First-principles data

* monoclinic ZrSi5Ge6 (Cm): HSE06 hybrid DFT computed band gap 0.21 eV
* Ge4SSe2Te (Pm), +0.75% uniaxial strain along [100]: PBE0@PBE computed band gap 1.78 eV
* antiperovskite Cr3GaN (Pm-3m), (001) biaxial strain, ε = -1%: DFT (PBEsol) computed band gap 0.00 eV
* orthorhombic ordered GaAs0.8Sb0.2 (Imm2), (010)-plane biaxial strain: +1.5%, cell clamped out of plane: PBE+D3 (remark: doubtful: so small a gap may close between the k-points) computed band gap 0.06 eV
* monoclinic GaAlInB5N8 (Pm): GLLB-SC computed band gap 4.09 eV
* tetragonal NiPb3P4 (I-42m), (100) biaxial strain, ε = -1%: DFT (PBE) computed band gap 0.00 eV
* inverse spinel magnesium orthostannate (Imma): LAK computed band gap 3.35 eV
* Ta2O5 (Cmmm): DFT (PBE) computed band gap 2.15 eV [observed: Ta2O5 (phase not stated): band gap = 4.2 eV (300 K)]
* hexagonal WN2 (tungsten dinitride) (P6_3/mmc), -2.4% uniaxial strain parallel to [0001]: DFT (PBE) computed band gap 1.41 eV
* trigonal Zr3WMo2N6 (P3m1), at a pressure of 5 GPa: DFT (PBE) computed band gap 0.00 eV
* CsLiSnN2 (P-4m2): WC computed band gap 0.56 eV
* trigonal Nb2Mo2SSe7 (P3m1), +0.8% uniaxial strain parallel to [1-100]: PBE+D3(BJ) computed band gap 0.00 eV
* orthorhombic BaGe (barium monogermanide) (Cmcm): rSCAN computed band gap 0.00 eV
* PbZrO3 (Pm-3m), on the lattice of PbTiO3: AM05 computed band gap 2.38 eV
* Si (elemental silicon): optB86b-vdW computed band gap 0.62 eV [observed: band gap = 1.12 eV (cubic, 298 K)]
* rhombohedral KTiPCl (R3m): DFT (PBEsol) computed band gap 0.00 eV